Calculated properties

Be(OH)2 in C2 was studied in r2SCAN+rVV10, where its energy of formation equals -1.81 eV/atom. In the lab, Be(OH)2 (orthorhombic, P212121) shows a formation enthalpy of -905 kJ/mol.
Within PBE, Ti6IrSb in Pm-3, #200 is found to have a net moment of 0.00 μB/atom.
NaTcO(PO4) in Pna21 was studied in r²SCAN, where its density equals 3.91 g/cm³, its energy above competing phases equals 50 meV/atom and its cohesive energy equals 5.21 eV/atom.
Rb2ReF6 in Fm-3m was studied in r2SCAN+rVV10, where its energy of formation equals -2.78 eV/atom.
Within r²SCAN, SrRh2Ge2 in P4/nmm is found to have a density of 7.78 g/cm³, an energy above competing phases of 88 meV/atom, a cohesive energy of 4.85 eV/atom and a states at Fermi level of 0.45 per eV per atom.
CePt2 in Fd-3m was studied in PBE, where its volume equals 19.6 Å³/atom.
iron disilicide in Cmce, #64 was studied in r²SCAN, where its electronic permittivity by r2SCAN equals 21.01. As measured, it has an electronic permittivity of 31.4.
Within HSE06, RbAg2Cl3 in Immm, #71 is found to have an energy of formation of -1.10 eV/atom.
CaLaIO6 in P-31c was studied in PBE, where its energy of formation equals -1.87 eV/atom.
BiTe2 in P4/nmm, #129 was studied in PBE, where its volume equals 32.0 Å³/atom.
IrBO3 in R-3c, #167 was studied in r2SCAN+U, where its density equals 9.05 g/cm³ and its energy above competing phases equals 102 meV/atom.
Li5Cr3O8 in P1, #1 was studied in HSE06, where its band gap by HSE06 equals 1.83 eV.